{"compound": "Σ5 (310)[001] STGB self-diffusion in fcc Ag", "method": "r²SCAN", "remark": "this method missed its lab check", "energy of formation of an Ag vacancy [eV]": 0.57, "energy required to form an Ag self-interstitial [eV]": 0.28}